| Formula | Case | Method | Remark | E_ads − E_ads(clean surface), positive if weaker [eV] |
|---|---|---|---|---|
| SiH3Cl adsorbed on Ru/Si-terminated CsCl-type RuSi(110) precovered with 7.2 Cl per nm² | 0.97 nm² cell | r²SCAN+rVV10//rev-vdW-DF2 | the same calculation in rev-vdW-DF2 missed its lab check on clean surfaces; the layer rearranges into a higher form than its reference, and a lower one may exist; an adsorbed state may be short-lived; it may split as it lands | 0.97 |
| NO adsorbed on C6H6-precovered Mo(110) with 1.7 C6H6 per nm² | supercell area of 1.75 nm² | r²SCAN+rVV10//rev-vdW-DF2 | the same calculation in rev-vdW-DF2 missed its lab check on clean surfaces; the clean surface's cell may differ in width | -0.17 |
| Ru(chd)(CO)3 adsorbed on Ru(10-15) precovered with 5.9 O per nm² | 1.69 nm² cell, chd: 1,3-cyclohexadiene | r²SCAN+rVV10//rev-vdW-DF2 | the same calculation in rev-vdW-DF2 missed its lab check on clean surfaces; a ligand is bound by another atom than usual; the layer rearranges into a higher form than its reference, and a lower one may exist; an adsorbed state may be short-lived; it may split as it lands; the search may have missed a lower arrangement of the layer; it binds differently on the clean surface | 2.04 |
| SiH3SiHSiH3 on Si-terminated Mo3Si(110) with 3.7 preadsorbed PF3 per nm² | supercell area of 1.35 nm² | rev-vdW-DF2 | this method missed its lab check on clean surfaces; the layer rearranges into a higher form than its reference, and a lower one may exist; an adsorbate has partly split | 0.91 |
| atomic Ti adsorbed on Al-terminated γ-TiAl(110) precovered with 17.5 Al per nm² | supercell area of 1.37 nm² | r²SCAN+rVV10//rev-vdW-DF2 | the same calculation in rev-vdW-DF2 missed its lab check on clean surfaces; the energy of spin polarization is rev-vdW-DF2's; the slab's lower magnetic state isn't used | 0.21 |
| SiH3N(CH3)2 on Si-terminated NbSi2(10-12) with 3.9 preadsorbed N(CH3)2 per nm² | supercell area of 1.53 nm² | r²SCAN+rVV10//rev-vdW-DF2 | the same calculation in rev-vdW-DF2 missed its lab check on clean surfaces; an adsorbed state may be short-lived; it may split as it lands; it binds differently on the clean surface | 1.42 |
| SiH4/C54-TiSi2(111) (Si termination, Cl precoverage 10.3 nm⁻²) | supercell area of 1.36 nm² | optB88-vdW//rev-vdW-DF2 | the same calculation in rev-vdW-DF2 missed its lab check on clean surfaces; the surface itself rearranges; the layer rearranges into a lower form than its reference; a pose with a barely broken bond is lower; an adsorbed state may be short-lived; the layer has a lower arrangement that the search missed; may include a further rebuilding of the surface | -0.04 |
| N2 on Rh(111) with 2.5 Me-amd nm⁻² preadsorbed | 1.57 nm² cell, Me-amd: N,N'-dimethylacetamidinate | r²SCAN+rVV10//rev-vdW-DF2 | the same calculation in rev-vdW-DF2 missed its lab check on clean surfaces; the slab's lower magnetic state isn't used; the clean surface's cell may differ in width | -0.05 |
| SiH3Cl on Cl-precovered (5.7 nm⁻²) Ni-terminated δ-Ni2Si(100), b<a<c | supercell area of 1.05 nm² | optB88-vdW//rev-vdW-DF2 | the same calculation in rev-vdW-DF2 missed its lab check on clean surfaces; the layer rearranges into a higher form than its reference, and a lower one may exist; it may split as it lands | 0.38 |
| F-precovered Ir(211) (11.0 F per nm²) with adsorbed IrF6 | supercell area of 1.09 nm² | r²SCAN+rVV10//rev-vdW-DF2 | the same calculation in rev-vdW-DF2 missed its lab check on clean surfaces; the layer rearranges into a higher form than its reference, and a lower one may exist; an adsorbed state may be short-lived; it binds differently on the clean surface | 2.09 |
| MoH2Cp2 adsorbed on Si-terminated tetragonal MoSi2(112) precovered with 4.8 CH3 per nm² | 1.65 nm² cell | rev-vdW-DF2 | this method missed its lab check on clean surfaces; an adsorbed state may be short-lived; it binds differently on the clean surface | 0.90 |
| H2 on the Al/Ir-terminated (110) surface of IrAl at an initial Cl coverage of 7.8 atoms nm⁻² | supercell area of 1.02 nm² | r²SCAN+rVV10//rev-vdW-DF2 | the same calculation in rev-vdW-DF2 missed its lab check on clean surfaces; it may split as it lands | 0.01 |
| AlCl3 adsorbed on Al-terminated RuAl(100) precovered with 2.5 (EtCp) per nm² | supercell area of 1.61 nm² | optB88-vdW//rev-vdW-DF2 | the same calculation in rev-vdW-DF2 missed its lab check on clean surfaces; the search may have missed a lower arrangement of the layer; the clean surface's cell may differ in width | 0.76 |
| TaCl4 adsorbed on Al-terminated Al3Ta(110) precovered with 4.3 I per nm² | 1.4 nm² cell | RPBE//rev-vdW-DF2 | the same calculation in rev-vdW-DF2 missed its lab check on clean surfaces; the layer rearranges into a higher form than its reference, and a lower one may exist; an adsorbed state may be short-lived; the program warned about an electronic state | 2.78 |
| Co(acac)3 adsorbed on Si-terminated CoSi2(111) precovered with 2.0 N(CH3)2 per nm² | 1.49 nm² cell, acac: acetylacetonate | optB88-vdW//rev-vdW-DF2 | the same calculation in rev-vdW-DF2 missed its lab check on clean surfaces; it binds differently on the clean surface | -0.25 |
| SiH3CH3 on Co/Si-terminated CoSi(100) with preadsorbed acac (2.6 nm⁻²) | 1.56 nm² cell, acac: acetylacetonate | rev-vdW-DF2 | this method missed its lab check on clean surfaces; it may split as it lands; the clean surface's cell may differ in width; it binds differently on the clean surface | 0.86 |
| Ni(cyclo[C(CHCH3)CHCHCHCH])(EtCp) adsorbed on Ni/Si-terminated NiSi(111) precovered with 1.3 (EtCp) per nm² | supercell area of 1.54 nm² | optB88-vdW//rev-vdW-DF2 | the same calculation in rev-vdW-DF2 missed its lab check on clean surfaces; an adsorbed state may be short-lived | 0.42 |
| SiH2CH3 on tetragonal WSi2(112), Si-terminated, precovered with CH3 (4.8 nm⁻²) | supercell area of 1.24 nm² | optB88-vdW//rev-vdW-DF2 | the same calculation in rev-vdW-DF2 missed its lab check on clean surfaces; the surface itself rearranges; an adsorbed state may be short-lived | 0.75 |
| Al(CH3)2 adsorbed on Al/Ni-terminated NiAl(110) precovered with 3.0 (EtCp) per nm² | supercell area of 1.64 nm² | optB88-vdW//rev-vdW-DF2 | the same calculation in rev-vdW-DF2 missed its lab check on clean surfaces; the clean surface's cell may differ in width | 0.72 |
| RhCl3 adsorbed on Si-terminated MnP-type RhSi(011) (axes b < a < c) precovered with 7.6 Cl per nm² | 1.58 nm² cell | r²SCAN+rVV10//rev-vdW-DF2 | the same calculation in rev-vdW-DF2 missed its lab check on clean surfaces; the layer rearranges into a higher form than its reference, and a lower one may exist; an adsorbed state may be short-lived; it may split as it lands | 2.22 |
| Pt(CH2CHCH2)2 adsorbed on Si-terminated PtSi(011) (axes b < a < c) with 15.8 Si per nm² adsorbed beforehand | supercell area of 1.58 nm² | optB88-vdW//rev-vdW-DF2 | the same calculation in rev-vdW-DF2 missed its lab check on clean surfaces; the surface itself rearranges; the search may have missed a lower arrangement of the layer; it binds differently on the clean surface | 0.79 |